First-principles data

tetragonal Ca4Cl3FAt4 in I-42m | r2SCAN+D3(BJ)-ATM (remark: doubtful: the cell and its end members may not have kept one structure) | energy of mixing from CaFAt and CaClAt in the P4/nmm structure 45.63 meV/atom